transition-state theory on optB88-vdW//r²SCAN+rVV10 (no better than guessing on published processes) predicts that the initial uptake of pentakis(dimethylamido)tantalum after the inhibitor bis(dimethylamino)dimethylsilane (100 Pa; a full layer wherever it stays) on clean Ru(0001) vs. amorphous SiO2 with 4.1 OH/nm² (under 10 Pa of precursor) (remark: r2SCAN+rVV10 missed its lab check on sticking probabilities; first steps on ideal surfaces, not a film's selectivity; one patch of a glass that a learned potential made; the slab has a lower form; this approach missed its lab check on selectivity; uptake on Ru(0001) may be too high; uptake on SiO2 may be too high) has a log10 of the uptake rate on Ru(0001) over that on SiO2 (150 °C) of -4.1, a log10 of the uptake rate on Ru(0001) over that on SiO2 (250 °C) of -3.4 and a log10 of the uptake rate on Ru(0001) over that on SiO2 (350 °C) of -2.9.
harmonic transition-state theory on optB88-vdW//rev-vdW-DF2 predicts that the reaction RhF4* → RhF3* + F* on Al/Rh-terminated RhAl(110) (remark: the same calculation in rev-vdW-DF2 missed its lab check on barriers; further bonds break past the saddle) has a log10 of the forward rate constant in s⁻¹ (200 °C) of 7.8, a log10 of the forward rate constant in s⁻¹ (300 °C) of 9.0, a log10 of the forward rate constant in s⁻¹ (400 °C) of 9.9 and a log10 of the backward rate constant in s⁻¹ (300 °C, per site at unit coverages) of 13.1.